substitutional Cu–V_Al pair diffusion along the Σ3 (111)[1-10] symmetric tilt grain boundary in CsCl-type IrAl was studied in r2SCAN (remark: not checked against measurements), where its defect segregation energy with respect to bulk IrAl (negative = bound) equals 2.64 eV.